Simulation summary

TiO₂ (Pna2₁), -2% [010] uniaxial strain; Buckingham (force field); strain energy Es 0.472 meV/atom; stress along the uniaxial loading direction (positive for tension) -0.281 GPa
NbZnCu4 (F-43m); HSE; bulk modulus 143 GPa
Ca₂CdAs₂ (Cmc2₁); GGA-PBEsol; ΔEf -1.0 eV/atom
BeCdGe2Bi4 (I-4); LDA (remark: doubtful: it includes the strain energy of another functional's geometry); ΔEf 0.2 eV/atom